Computed values

* CsLiZrF6 (space group P312, no. 149): r2SCAN lowest optical phonon at the zone centre (negative if imaginary) 47.97 cm⁻¹, mean electronic relative permittivity 1.991, long-wavelength refractive index (mean over directions) 1.411, birefringence (extraordinary less ordinary index) -0.002
* RuRh2Al3 (space group P4/mmm, no. 123): PBEsol lowest optical phonon at the zone centre (negative if imaginary) 121.4 cm⁻¹
* MnIrPtAu (space group Pmmm): HSE06 (remark: not the ground state) lowest optical phonon at the zone centre (negative if imaginary) 87.82 cm⁻¹
* Hf2RuCu (space group Fm-3m, no. 225): SevenNet-l3i5 (machine-learned potential) lowest optical phonon at the zone centre (negative if imaginary) -58.56 cm⁻¹